r²SCAN run on Ti₃SbH [Pm3̄m, cubic], (1 0 0) surface finished: surface energy = 1.4 J/m2
r2SCAN+rVV10 run on CdSe₂O₅ [C2/c, monoclinic] finished: depth of the self-trapped hole's level = 1.36 eV, hole self-trapping energy = 0.436 eV
r²SCAN run on ScAl₃N₄ [Cm, monoclinic] finished: density = 3.33 g/cm³, energy above competing phases = 157 meV/atom, cohesive energy = 5.86 eV/atom
r2SCAN+rVV10 run on Ag₂₄AuP₇Te₃₂ [P1, triclinic] finished: bulk modulus = 36 GPa
a fit to the RPA's screening (on r2SCAN's bands) run on Bi₄O₇ [P1̄, triclinic] finished: inverse range of the screening = 1.30 Å⁻¹
HSEsol run on Mg8Sn8Sb15F [C2] finished: volume = 32 Å³/atom
r2SCAN with spin-orbit coupling run on Ga₈BiAs₇ [F4̄3m, cubic] finished: band gap with spin-orbit coupling in r2SCAN = 0.09 eV
r²SCAN run on Zr₃Mn₄Si₄ [Immm, orthorhombic], spin-unpolarized finished: volume = 14 Å³/atom